Computed values

CuPdS2 [Pmna, orthorhombic]
functional: Boltzmann equation in r2SCAN
remark: without scattering by electrons; metallic, and in good metals electrons carry most of the heat; the lattice part leaves out scattering by electrons, so may be too high
electronic thermal conductivity by Wiedemann Franz at 300 K (r2SCAN): 24.00 W/(m K)
ratio of the best direction's lattice thermal conductivity to the worst's at 300 K by the Boltzmann equation in r2SCAN: 1.39
lattice thermal conductivity in r2SCAN at 300 K in the worst direction: 15.6 W/(m K)
mean lattice thermal conductivity at 300 K by the Boltzmann equation in r2SCAN: 18.36 W/(m K)